HSE06+D3 gives a nanosheet of ordered SnS1.5Se0.5 (C2/m, monoclinic) (2 monolayers) a VBM depth below vacuum of 6.82 eV.

mBEEF predicts that neutral V_Ta in Mo5 Ta3 (Im-3m, cubic) (32-atom simulation cell) has an electronic density of states near the Fermi level (within about 0.4 eV) of 0.692 states/eV per atom.